Calculated properties

1. α-quartz silica [P3_221], Ge_Si–C_Si pair, N↑ − N↓ equivalent to 0 μB at q = 0 and 1 μB at q = -1: DD-r2SCAN + one-dimensional multiphonon theory with HSE06 coupling (remark: one charge is never the lowest (negative U); one vibration describes it poorly; from an extrapolated curve; such values missed their lab check badly, and real capture can be far faster) direct multiphonon capture cross-section at 300 K (electron capture at charge 0) 2.9e-15 cm²
2. cubic Sc2O3 [Ia-3], N on O's site, net spin 2 μB at charge +3 and 1 μB at charge +2: HSE06 + one-dimensional multiphonon theory (remark: one charge is never the lowest (negative U); the repulsion is overstated; such values missed their lab check badly, and real capture can be far faster) direct multiphonon capture cross-section at 300 K (hole capture at charge +2) 4.8e-20 cm², direct multiphonon capture cross-section at 150 K (hole capture at charge +2) 2.1e-21 cm², direct multiphonon capture cross-section at 450 K (hole capture at charge +2) 1.9e-19 cm², direct multiphonon capture coefficient at 300 K (hole capture at charge +2) 2.1e-13 cm³/s, activation energy of the capture cross-section near 300 K (hole capture at charge +2) 0.10 eV
3. BN [F-43m], Cu on B's site, net spin 2 μB at charge 0 and 1 μB at charge -1, in a metastable form at charge 0: HISS + one-dimensional multiphonon theory with HSE06 coupling (remark: the carrier changes its orbital on the way; from an extrapolated curve; other routes probably dominate; such values missed their lab check badly, and real capture can be far faster) direct multiphonon capture cross-section at 300 K (hole capture at charge -1) 3.3e-20 cm²
4. β-gallium oxide, H_i–V_Ga pair, on Ga bonded to 4 O at 1.84 Å on average, magnetization 1 μB per cell at charge +1 and 2 μB per cell at charge 0, not the lowest-energy form at charge +1: HISS + one-dimensional multiphonon theory with HSE06 coupling (remark: may be a broken-symmetry spin state; one charge is never the lowest (negative U); the spin is unsure; the host also self-traps holes; from an extrapolated curve; other routes probably dominate; such values missed their lab check badly, and real capture can be far faster) direct multiphonon capture cross-section at 300 K (hole capture at charge 0) 9.6e-18 cm²
5. bixbyite indium oxide, V_In–Mg_In pair, 6-fold O-coordinated In site (mean distance 2.18 Å) and 6-fold O-coordinated In site (mean distance 2.19 Å), total magnetic moment 3 μB for q = +1 and 2 μB for q = 0: HISS + one-dimensional multiphonon theory with HSE06 coupling (remark: the same atoms are lower as another defect; the host also self-traps holes; from an extrapolated curve; such values missed their lab check badly, and real capture can be far faster) direct multiphonon capture cross-section at 300 K (hole capture at charge 0) 4.9e-15 cm²
6. anatase titanium dioxide [I4_1/amd], Cu_Ti center, N↑ − N↓ equivalent to 3 μB at q = 0 and 2 μB at q = -1: r2SCAN + one-dimensional multiphonon theory with HSE06 coupling (remark: the same atoms are lower as another defect; the host also self-traps holes; from an extrapolated curve; such values missed their lab check badly, and real capture can be far faster) direct multiphonon capture cross-section at 300 K (hole capture at charge -1) 5.7e-16 cm²
7. sinoite (disilicon dinitride oxide), Sc_Si center, N↑ − N↓ equivalent to 1 μB at q = 0 and 0 μB at q = -1: DD-r2SCAN + one-dimensional multiphonon theory with HSE06 coupling (remark: from an extrapolated curve; near or past the s-wave limit, so it only shows fast capture; such values missed their lab check badly, and real capture can be far faster) direct multiphonon capture cross-section at 300 K (hole capture at charge -1) 1.6e-13 cm²
8. zinc-blende AlAs [F-43m], Al on As's site, net spin 2 μB at charge +2 and 3 μB at charge +1: r2SCAN + one-dimensional multiphonon theory with HSE06 coupling (remark: one charge is never the lowest (negative U); one charge would lose its carrier to a band; such values missed their lab check badly, and real capture can be far faster) direct multiphonon capture cross-section at 300 K (hole capture at charge +1) 2.5e-19 cm²
9. HZO [Pc], V_O–Y_Zr pair, O site, CN = 1 Hf + 2 Zr, ⟨d⟩ = 2.11 Å, M = 1 μB (q = +2) and 0 μB (q = +1): HSE06 + one-dimensional multiphonon theory (remark: the host also self-traps holes; such values missed their lab check badly, and real capture can be far faster) direct multiphonon capture cross-section at 300 K (hole capture at charge +1) 1.6e-17 cm², direct multiphonon capture cross-section at 150 K (hole capture at charge +1) 1e-18 cm², direct multiphonon capture cross-section at 450 K (hole capture at charge +1) 6e-17 cm², direct multiphonon capture coefficient at 300 K (hole capture at charge +1) 1.2e-10 cm³/s, activation energy of the capture cross-section near 300 K (hole capture at charge +1) 0.09 eV
10. alpha-alumina [R-3c], Mo_Al center, N↑ − N↓ equivalent to 2 μB at q = -1 and 1 μB at q = -2: HISS + one-dimensional multiphonon theory with HSE06 coupling (remark: such values missed their lab check badly, and real capture can be far faster) direct multiphonon capture cross-section at 300 K (electron capture at charge -1) 3.7e-19 cm²
11. tetragonal rutile tin dioxide, C_O center, N↑ − N↓ equivalent to 0 μB at q = 0 and 1 μB at q = -1: r2SCAN + one-dimensional multiphonon theory with HSE06 coupling (remark: one charge is never the lowest (negative U); a lower electronic state was found; other routes probably dominate; such values missed their lab check badly, and real capture can be far faster) direct multiphonon capture cross-section at 300 K (electron capture at charge 0) 1.7e-19 cm², direct multiphonon capture cross-section at 300 K (hole capture at charge -1) 1.4e-14 cm²
12. monoclinic zirconia [P2_1/c], Sr_Zr center, N↑ − N↓ equivalent to 1 μB at q = -1 and 0 μB at q = -2: DD-r2SCAN + one-dimensional multiphonon theory with HSE06 coupling (remark: one charge is never the lowest (negative U); the host also self-traps holes; from an extrapolated curve; near or past the s-wave limit, so it only shows fast capture; such values missed their lab check badly, and real capture can be far faster) direct multiphonon capture cross-section at 300 K (hole capture at charge -2) 1e-13 cm²
13. zinc-blende SiGe, O_i–V_Si pair, atomically ordered alloy, net magnetization 0 μB/cell (q = 0), 1 μB/cell (q = -1): DD-r2SCAN + one-dimensional multiphonon theory with HSE06 coupling (remark: the same atoms are lower as another defect; from an extrapolated curve; other routes probably dominate; such values missed their lab check badly, and real capture can be far faster) direct multiphonon capture cross-section at 300 K (electron capture at charge 0) 2.8e-22 cm²
14. wurtzite gallium nitride, F_N–As_N pair, N↑ − N↓ equivalent to 1 μB at q = +1 and 0 μB at q = 0: DD-r2SCAN + one-dimensional multiphonon theory with HSE06 coupling (remark: one charge is never the lowest (negative U); near or past the s-wave limit, so it only shows fast capture; such values missed their lab check badly, and real capture can be far faster) direct multiphonon capture cross-section at 300 K (electron capture at charge +1) 4.1e-13 cm²
15. diamond cubic silicon [Fd-3m], Ni_i–N_Si pair, N↑ − N↓ equivalent to 1 μB at q = 0 and 0 μB at q = -1: DD-r2SCAN + one-dimensional multiphonon theory with HSE06 coupling (remark: from an extrapolated curve; other routes probably dominate; such values missed their lab check badly, and real capture can be far faster) direct multiphonon capture cross-section at 300 K (electron capture at charge 0) 3e-22 cm², direct multiphonon capture cross-section at 300 K (hole capture at charge -1) 5.4e-17 cm²
16. IGZO [P2/m], V_Ga–Si_Ga pair, cation-ordered structure, total magnetic moment 1 μB for q = +1 and 0 μB for q = 0: HSE06 + one-dimensional multiphonon theory (remark: one charge is never the lowest (negative U); the carrier changes its orbital on the way; other routes probably dominate; such values missed their lab check badly, and real capture can be far faster) direct multiphonon capture cross-section at 300 K (electron capture at charge +1) 7.1e-17 cm², direct multiphonon capture cross-section at 150 K (electron capture at charge +1) 1.7e-16 cm², direct multiphonon capture cross-section at 450 K (electron capture at charge +1) 4.2e-17 cm², direct multiphonon capture coefficient at 300 K (electron capture at charge +1) 1.7e-09 cm³/s, activation energy of the capture cross-section near 300 K (electron capture at charge +1) -0.03 eV